Computed values

crystal	space group	case	method	result
Fe$_3$Ru$_3$La$_2$Si$_4$	P2/m	-	r²SCAN	mean density of states in a window of roughly ±0.4 eV centred on E$_F$ 0.583 states/eV per atom; spin polarization ratio near the Fermi energy -36.66 %; maximum site-projected spin moment 2.050 Bohr magnetons
Zn$_3$BeS$_4$	P3m1	-	GGA-PBE	atomic volume 18.8 Å3/atom
face-centered cubic tantalum metal	-	-	r²SCAN	mean density of states in a window of roughly ±0.2 eV centred on E$_F$ 1.106 states/eV per atom; Fermi velocity averaged over the Fermi surface 5.820 10⁵ m/s; structural energy difference ΔE relative to the bcc phase 236.8 meV per atom
Cs2CaSnBr6	P4/mmm	at 2 GPa	rev-vdW-DF2	atomic volume 35.9 Å3/atom